Calculations on Mo3Cr3Ge2 (space group R32) with r²SCAN yield a calculated band gap of 0.00 eV.